We ran LAK with a full core hole on r2SCAN geometries on an O atom (neighbours Ga at 1.82 Å (which has 4 O), In at 2.13 Å (6 O), In at 2.28 Å (6 O)) in amorphous In-Ga oxide (In:Ga = 3:1) (defect-free, quenched sample 3, 1 eV broadening, energy scale calibrated to ZnO's measured peak) (remark: such values missed their lab check; a learned potential made the glass) and found that its O K-edge XANES onset energy at σ = 0.25 Mb is 531.91 eV, its intensity-weighted mean energy of the O K-edge absorption (528–548 eV) is 538.40 eV, its O K-edge XAS peak position (1st of 2 peaks) is 534.1 eV and its energy of the 2nd of 2 maxima in the oxygen K-edge X-ray absorption spectrum is 537.2 eV. When an O atom (neighbours Ga at 1.89 Å (which has 4 O), Zn at 2.00 Å (4 O), Zn at 2.12 Å (4 O), Zn at 2.13 Å (4 O); 2.41 Å from the defect) at an O vacancy (charge 0; the missing O was bonded to 1 In and 3 Zn; nearest metals In at 1.5 Å, Zn at 2.0 Å, Zn at 2.1 Å, Zn at 2.2 Å and Ga at 3.9 Å) in amorphous InGaZnO4 (1 eV broadening, energy scale calibrated to ZnO's measured peak) is calculated with r2SCAN with a full core hole (remark: such values missed their lab check; a learned potential made the glass), the O K-edge XANES onset energy at σ = 0.25 Mb is 532.27 eV, the intensity-weighted mean energy of the O K-edge absorption (528–548 eV) is 538.39 eV, the O K-edge XAS peak position (1st of 2 peaks) is 534.8 eV and the energy of the 2nd of 2 maxima in the oxygen K-edge X-ray absorption spectrum is 545.0 eV. We ran LAK with a full core hole on r2SCAN geometries on an O atom (neighbours In at 2.04 Å (which has 5 O), In at 2.07 Å (5 O), In at 2.16 Å (5 O); 2.89 Å from the defect) at an O vacancy (charge 0; the missing O was bonded to 4 In; nearest metals In at 1.6 Å, In at 2.1 Å, In at 2.1 Å and In at 2.7 Å) in amorphous In2O3 (spectral broadening 1 eV, measured ZnO peak used as the energy calibration standard) (remark: such values missed their lab check; a learned potential made the glass; it may ionize in a larger cell) and found that its O K-edge XANES onset energy at σ = 0.25 Mb is 530.98 eV, its intensity-weighted mean energy of the O K-edge absorption (528–548 eV) is 538.24 eV, its O K-edge XAS peak position (1st of 3 peaks) is 532.8 eV, its energy of the 2nd of 3 maxima in the oxygen K-edge X-ray absorption spectrum is 537.2 eV and its position of the 3rd of 3 oxygen K-edge X-ray absorption peaks is 544.1 eV. When a hydroxyl's O at interstitial H (charge +1) in amorphous indium gallium zinc oxide with an atomic ratio of In:Ga:Zn = 2:1:1 is calculated with r2SCAN with a full core hole (remark: such values missed their lab check; a learned potential made the glass; some sites aren't minima in HSE06; some sites include a lasting rearrangement of the glass), the average oxygen K-edge X-ray absorption threshold of 16 sites, taken where the cross section reaches 0.25 Mb with 1 eV broadening and calibration against the measured peak of ZnO is 533.46 eV, the lowest site-resolved O K-edge NEXAFS onset (16 sites, threshold of 0.25 Mb, spectra broadened by 1 eV and calibrated to the experimental peak of ZnO) is 532.90 eV, the upper end of the range of oxygen K-edge onsets across 16 sites (defined at 0.25 Mb, 1 eV spectral broadening, energy axis calibrated with the measured ZnO peak) is 534.26 eV, the 1σ width of the distribution of O K-edge absorption onset energies over 16 sites is 0.39 eV, the 16-site mean of the normalised first moment M1/M0 of the O K-edge XAS (528–548 eV integration window, 1 eV broadening, calibrated against the measured ZnO peak) is 539.37 eV and the spectral centre of mass of the O K-edge absorption (528 to 548 eV, 1 eV smearing, calibrated using the measured peak of ZnO, minimum among 16 sites) is 538.92 eV. When an O atom (neighbours Zn at 2.02 Å (which has 4 O), In at 2.14 Å (5 O), Zn at 2.24 Å (5 O), In at 2.36 Å (6 O)) in amorphous indium gallium zinc oxide with an atomic ratio of In:Ga:Zn = 5:1:6 (quenched, defect-free, sample ID 4, 1 eV broadening applied, energy calibrant: measured ZnO peak) is calculated with r2SCAN with a full core hole (remark: such values missed their lab check; a learned potential made the glass), the O K-edge XANES onset energy at σ = 0.25 Mb is 531.27 eV, the intensity-weighted mean energy of the O K-edge absorption (528–548 eV) is 537.82 eV, the O K-edge XAS peak position (1st of 2 peaks) is 532.9 eV and the energy of the 2nd of 2 maxima in the oxygen K-edge X-ray absorption spectrum is 535.6 eV. We ran r2SCAN with half a core hole on an O atom (neighbours Ga at 1.79 Å (which has 4 O), Zn at 1.94 Å (4 O), Zn at 2.05 Å (4 O)) in amorphous indium gallium zinc oxide with an atomic ratio of In:Ga:Zn = 3:1:2 (quenched, defect-free, sample ID 4, 1 eV broadening applied, energy calibrant: measured ZnO peak) (remark: such values missed their lab check; a learned potential made the glass) and found that its O K-edge XANES onset energy at σ = 0.25 Mb is 532.21 eV, its intensity-weighted mean energy of the O K-edge absorption (528–548 eV) is 538.94 eV, its O K-edge XAS peak position (1st of 2 peaks) is 536.4 eV and its energy of the 2nd of 2 maxima in the oxygen K-edge X-ray absorption spectrum is 544.1 eV. When an O atom (of a hydroxyl; neighbours Zn at 1.97 Å (which has 4 O), In at 2.20 Å (6 O); H at 0.988 Å; 0.99 Å from the defect) at interstitial H (charge +1; as a hydroxyl; nearest metals Zn at 2.4 Å, In at 2.6 Å, Ga at 2.7 Å, In at 3.1 Å and In at 3.1 Å) in amorphous indium gallium zinc oxide with an atomic ratio of In:Ga:Zn = 3:1:1 (spectral broadening 1 eV, measured ZnO peak used as the energy calibration standard) is calculated with r2SCAN with half a core hole (remark: such values missed their lab check; a learned potential made the glass), the O K-edge XANES onset energy at σ = 0.25 Mb is 533.09 eV, the intensity-weighted mean energy of the O K-edge absorption (528–548 eV) is 540.09 eV, the O K-edge XAS peak position (1st of 3 peaks) is 534.9 eV, the energy of the 2nd of 3 maxima in the oxygen K-edge X-ray absorption spectrum is 539.1 eV and the position of the 3rd of 3 oxygen K-edge X-ray absorption peaks is 541.1 eV. When a hydroxyl's O at interstitial H (charge +1) in amorphous In-Ga-Zn oxide (In:Ga:Zn = 1:1:4) is calculated with LAK with a full core hole on r2SCAN geometries (remark: such values missed their lab check; a learned potential made the glass; some sites include a lasting rearrangement of the glass), the ⟨E_onset⟩ of the O K edge (mean of 3 sites coordinated to 3 Zn, σ_abs = 0.25 Mb, broadening 1 eV, aligned to exp. ZnO peak) is 533.72 eV, the 15-site mean of the normalised first moment M1/M0 of the O K-edge XAS (528–548 eV integration window, 1 eV broadening, calibrated against the measured ZnO peak) is 539.47 eV, the spectral centre of mass of the O K-edge absorption (528 to 548 eV, 1 eV smearing, calibrated using the measured peak of ZnO, minimum among 15 sites) is 539.20 eV, the O K-edge absorption centroid (528–548 eV, 1 eV broadening, calibrated to the measured ZnO peak, maximum over 15 sites) is 539.86 eV, the O K-edge NEXAFS centroid variability between sites (1 SD, n = 15) is 0.20 eV and the mean O K-edge absorption centroid energy of the 3 O atoms bonded to 1 Ga and 2 Zn (window 528–548 eV, broadening 1 eV, energy scale calibrated to the measured peak of ZnO) is 539.64 eV. We ran r2SCAN with a full core hole on an O atom (neighbours Ga at 1.84 Å (which has 4 O), In at 2.09 Å (5 O), In at 2.14 Å (6 O)) in amorphous indium gallium zinc oxide with an atomic ratio of In:Ga:Zn = 5:1:3 (quenched, defect-free, sample ID 2, 1 eV broadening applied, energy calibrant: measured ZnO peak) (remark: such values missed their lab check; a learned potential made the glass) and found that its O K-edge XANES onset energy at σ = 0.25 Mb is 532.24 eV, its intensity-weighted mean energy of the O K-edge absorption (528–548 eV) is 538.07 eV, its O K-edge XAS peak position (1st of 3 peaks) is 534.2 eV, its energy of the 2nd of 3 maxima in the oxygen K-edge X-ray absorption spectrum is 536.7 eV and its position of the 3rd of 3 oxygen K-edge X-ray absorption peaks is 539.8 eV. We ran r2SCAN with a full core hole on an O atom (neighbours Ga at 1.87 Å (which has 4 O), Zn at 1.95 Å (4 O), Zn at 2.10 Å (4 O), Zn at 2.11 Å (4 O)) in amorphous In-Ga-Zn oxide (In:Ga:Zn = 1:3:6) (defect-free, quenched sample 4, 1 eV broadening, energy scale calibrated to ZnO's measured peak) (remark: such values missed their lab check; a learned potential made the glass) and found that its O K-edge XANES onset energy at σ = 0.25 Mb is 532.39 eV, its intensity-weighted mean energy of the O K-edge absorption (528–548 eV) is 538.74 eV, its O K-edge XAS peak position (1st of 4 peaks) is 534.8 eV, its energy of the 2nd of 4 maxima in the oxygen K-edge X-ray absorption spectrum is 538.3 eV, its position of the 3rd of 4 oxygen K-edge X-ray absorption peaks is 542.2 eV and its location of the 4th of 4 maxima in the O K-edge absorption cross-section is 544.6 eV. When the mean spectrum of 8 random O atoms in indium zinc oxide (amorphous, 1 In per 1 Zn) (quenched, defect-free, sample ID 4, 1 eV broadening applied, energy calibrant: measured ZnO peak) is calculated with r2SCAN with half a core hole (remark: such values missed their lab check; a learned potential made the glass), the O K-edge XANES onset energy at σ = 0.25 Mb is 531.42 eV, the intensity-weighted mean energy of the O K-edge absorption (528–548 eV) is 538.41 eV, the O K-edge XAS peak position (1st of 2 peaks) is 534.1 eV and the energy of the 2nd of 2 maxima in the oxygen K-edge X-ray absorption spectrum is 536.8 eV. When an O atom (neighbours Ga at 1.87 Å (which has 5 O), Ga at 1.89 Å (5 O), In at 2.07 Å (5 O); 3.64 Å from the defect) at an O vacancy (charge +2; the missing O was bonded to 3 In; nearest metals In at 1.9 Å, In at 2.3 Å, In at 2.4 Å, In at 3.1 Å and Ga at 3.2 Å) in indium gallium oxide (amorphous, 1 In per 1 Ga) (spectral broadening 1 eV, measured ZnO peak used as the energy calibration standard) is calculated with r2SCAN with half a core hole (remark: such values missed their lab check; a learned potential made the glass), the O K-edge XANES onset energy at σ = 0.25 Mb is 532.06 eV, the intensity-weighted mean energy of the O K-edge absorption (528–548 eV) is 539.36 eV, the O K-edge XAS peak position (1st of 3 peaks) is 534.3 eV, the energy of the 2nd of 3 maxima in the oxygen K-edge X-ray absorption spectrum is 536.9 eV and the position of the 3rd of 3 oxygen K-edge X-ray absorption peaks is 541.1 eV. When an O atom (neighbours Ga at 1.86 Å (which has 4 O), Ga at 1.88 Å (4 O), Zn at 1.95 Å (4 O); 2.39 Å from the defect) at an O vacancy (charge 0; the missing O was bonded to 2 In, 1 Ga and 1 Zn; nearest metals In at 1.8 Å, In at 1.9 Å, Ga at 2.2 Å, Zn at 2.5 Å and Ga at 3.6 Å) in amorphous indium gallium zinc oxide with an atomic ratio of In:Ga:Zn = 1:3:2 (spectral broadening 1 eV, measured ZnO peak used as the energy calibration standard) is calculated with r2SCAN with half a core hole (remark: such values missed their lab check; a learned potential made the glass), the O K-edge XANES onset energy at σ = 0.25 Mb is 532.70 eV, the intensity-weighted mean energy of the O K-edge absorption (528–548 eV) is 539.28 eV, the O K-edge XAS peak position (1st of 3 peaks) is 536.1 eV, the energy of the 2nd of 3 maxima in the oxygen K-edge X-ray absorption spectrum is 539.8 eV and the position of the 3rd of 3 oxygen K-edge X-ray absorption peaks is 542.5 eV. When an O atom (neighbours In at 2.03 Å (which has 4 O), In at 2.14 Å (4 O), In at 2.17 Å (6 O); 2.0 Å from the defect) at an O vacancy (charge +2; the missing O was bonded to 4 In; nearest metals In at 2.2 Å, In at 2.2 Å, In at 2.7 Å, In at 3.4 Å and In at 3.7 Å) in amorphous In-Ga-Zn oxide (In:Ga:Zn = 4:1:1) (1 eV broadening, energy scale calibrated to ZnO's measured peak) is calculated with LAK with a full core hole on r2SCAN geometries (remark: such values missed their lab check; a learned potential made the glass; includes a lasting rearrangement of the glass), the O K-edge XANES onset energy at σ = 0.25 Mb is 531.04 eV, the intensity-weighted mean energy of the O K-edge absorption (528–548 eV) is 537.93 eV, the O K-edge XAS peak position (1st of 2 peaks) is 532.9 eV and the energy of the 2nd of 2 maxima in the oxygen K-edge X-ray absorption spectrum is 540.4 eV. When an O atom (neighbours In at 2.05 Å (which has 5 O), In at 2.08 Å (5 O), In at 2.15 Å (6 O)) in amorphous indium gallium zinc oxide with an atomic ratio of In:Ga:Zn = 2:1:2 (quenched, defect-free, sample ID 3, 1 eV broadening applied, energy calibrant: measured ZnO peak) is calculated with r2SCAN with a full core hole (remark: such values missed their lab check; a learned potential made the glass), the O K-edge XANES onset energy at σ = 0.25 Mb is 531.06 eV, the intensity-weighted mean energy of the O K-edge absorption (528–548 eV) is 538.09 eV, the O K-edge XAS peak position (1st of 3 peaks) is 532.7 eV, the energy of the 2nd of 3 maxima in the oxygen K-edge X-ray absorption spectrum is 537.4 eV and the position of the 3rd of 3 oxygen K-edge X-ray absorption peaks is 541.2 eV. When an O atom (neighbours Ga at 1.90 Å (which has 4 O), Ga at 1.93 Å (5 O), Ga at 1.93 Å (4 O)) in amorphous Ga2O3 (quenched, defect-free, sample ID 2, 1 eV broadening applied, energy calibrant: measured ZnO peak) is calculated with r2SCAN with a full core hole (remark: such values missed their lab check; a learned potential made the glass), the O K-edge XANES onset energy at σ = 0.25 Mb is 532.78 eV, the intensity-weighted mean energy of the O K-edge absorption (528–548 eV) is 538.45 eV, the O K-edge XAS peak position (1st of 4 peaks) is 534.3 eV, the energy of the 2nd of 4 maxima in the oxygen K-edge X-ray absorption spectrum is 536.7 eV, the position of the 3rd of 4 oxygen K-edge X-ray absorption peaks is 539.1 eV and the location of the 4th of 4 maxima in the O K-edge absorption cross-section is 546.5 eV. When an O atom (neighbours Zn at 1.91 Å (which has 4 O), In at 2.14 Å (6 O), In at 2.18 Å (5 O), In at 2.25 Å (6 O)) in amorphous indium gallium zinc oxide with an atomic ratio of In:Ga:Zn = 2:2:1 (quenched, defect-free, sample ID 1, 1 eV broadening applied, energy calibrant: measured ZnO peak) is calculated with r2SCAN with a full core hole (remark: such values missed their lab check; a learned potential made the glass), the O K-edge XANES onset energy at σ = 0.25 Mb is 531.69 eV, the intensity-weighted mean energy of the O K-edge absorption (528–548 eV) is 538.68 eV, the O K-edge XAS peak position (1st of 3 peaks) is 533.6 eV, the energy of the 2nd of 3 maxima in the oxygen K-edge X-ray absorption spectrum is 538.5 eV and the position of the 3rd of 3 oxygen K-edge X-ray absorption peaks is 545.0 eV. When an O atom (neighbours Zn at 1.92 Å (which has 4 O), In at 2.13 Å (5 O), Ga at 2.16 Å (4 O), In at 2.21 Å (6 O); 2.45 Å from the defect) at an O vacancy (charge 0; the missing O was bonded to 2 Ga and 1 Zn; nearest metals Ga at 1.6 Å, Ga at 1.6 Å, Zn at 2.4 Å, Zn at 3.2 Å and Zn at 3.6 Å) in amorphous indium gallium zinc oxide with an atomic ratio of In:Ga:Zn = 1:1:2 (spectral broadening 1 eV, measured ZnO peak used as the energy calibration standard) is calculated with r2SCAN with a full core hole (remark: such values missed their lab check; a learned potential made the glass), the O K-edge XANES onset energy at σ = 0.25 Mb is 531.94 eV, the intensity-weighted mean energy of the O K-edge absorption (528–548 eV) is 538.30 eV, the O K-edge XAS peak position (1st of 2 peaks) is 533.4 eV and the energy of the 2nd of 2 maxima in the oxygen K-edge X-ray absorption spectrum is 538.7 eV. When an O atom (neighbours In at 2.10 Å (which has 5 O), In at 2.15 Å (6 O), In at 2.19 Å (5 O), In at 2.32 Å (6 O)) in amorphous indium gallium zinc oxide with an atomic ratio of In:Ga:Zn = 10:1:1 (quenched, defect-free, sample ID 2, 1 eV broadening applied, energy calibrant: measured ZnO peak) is calculated with LAK with a full core hole on r2SCAN geometries (remark: such values missed their lab check; a learned potential made the glass), the O K-edge XANES onset energy at σ = 0.25 Mb is 531.80 eV, the intensity-weighted mean energy of the O K-edge absorption (528–548 eV) is 538.42 eV, the O K-edge XAS peak position (1st of 3 peaks) is 533.6 eV, the energy of the 2nd of 3 maxima in the oxygen K-edge X-ray absorption spectrum is 537.1 eV and the position of the 3rd of 3 oxygen K-edge X-ray absorption peaks is 541.5 eV. When an O atom (neighbours Zn at 1.96 Å (which has 4 O), In at 2.10 Å (5 O), Ga at 2.14 Å (5 O), In at 2.16 Å (6 O)) in amorphous In-Ga-Zn oxide (In:Ga:Zn = 1:2:1) (defect-free, quenched sample 2, 1 eV broadening, energy scale calibrated to ZnO's measured peak) is calculated with LAK with a full core hole on r2SCAN geometries (remark: such values missed their lab check; a learned potential made the glass), the O K-edge XANES onset energy at σ = 0.25 Mb is 531.93 eV, the intensity-weighted mean energy of the O K-edge absorption (528–548 eV) is 538.34 eV, the O K-edge XAS peak position (1st of 2 peaks) is 534.8 eV and the energy of the 2nd of 2 maxima in the oxygen K-edge X-ray absorption spectrum is 538.8 eV. We ran r2SCAN with half a core hole on an O atom (neighbours Zn at 1.98 Å (which has 4 O), Zn at 2.00 Å (4 O), Zn at 2.06 Å (4 O), Zn at 2.09 Å (4 O)) in amorphous In-Zn oxide (In:Zn = 1:3) (defect-free, quenched sample 1, 1 eV broadening, energy scale calibrated to ZnO's measured peak) (remark: such values missed their lab check; a learned potential made the glass) and found that its O K-edge XANES onset energy at σ = 0.25 Mb is 531.87 eV, its intensity-weighted mean energy of the O K-edge absorption (528–548 eV) is 538.51 eV, its O K-edge XAS peak position (1st of 3 peaks) is 534.3 eV, its energy of the 2nd of 3 maxima in the oxygen K-edge X-ray absorption spectrum is 538.7 eV and its position of the 3rd of 3 oxygen K-edge X-ray absorption peaks is 542.9 eV. We ran r2SCAN with half a core hole on an O atom (neighbours Ga at 1.83 Å (which has 4 O), In at 2.19 Å (6 O), In at 2.24 Å (6 O), Zn at 2.33 Å (5 O)) in amorphous In-Ga-Zn oxide (In:Ga:Zn = 4:2:3) (defect-free, quenched sample 3, 1 eV broadening, energy scale calibrated to ZnO's measured peak) (remark: such values missed their lab check; a learned potential made the glass) and found that its O K-edge XANES onset energy at σ = 0.25 Mb is 532.14 eV, its intensity-weighted mean energy of the O K-edge absorption (528–548 eV) is 538.44 eV, its O K-edge XAS peak position (1st of 2 peaks) is 534.3 eV and its energy of the 2nd of 2 maxima in the oxygen K-edge X-ray absorption spectrum is 538.4 eV.